Task: estimate the r2SCAN+rVV10 result for P-3m1 Ta2C(0001) on P63mc GaN(0001)A, fit 2 (remark: this method failed a lab check: work of separation).
Answer: ideal work of separation (W<sub>sep</sub>) 4.98 J/m²

Q: What does r2SCAN+rVV10 give for BeO(10−10) covered by Ir(001)?
A: The interface spacing is 2.24 Å.

Q: What does r2SCAN+rVV10 give for ScAlO<sub>3</sub>(100) with a CaO(100) overlayer?
A: The ideal work of separation (W<sub>sep</sub>) is 0.976 J/m², the shortest interatomic distance across the interface is 2.01 Å and the interfacial dipole is -1.51 eV.

Q: What does r2SCAN+rVV10 with HSE06's edges give for η-Mn<sub>3</sub>N<sub>2</sub> [I4/mmm] (partner: GaN(10-10))?
A: The r2SCAN+rVV10 n-type SBH with GaN(10−10) using band edges from HSE06 is 1.42 eV and the hole Schottky barrier in contact with GaN(10−10) from r2SCAN+rVV10 using HSE06 band edges is 1.82 eV.